[r²SCAN+rVV10] (201) orthorhombic ThCrS₃ surface (space group Pnma, no. 62): γ_surf = 0.99 J/m2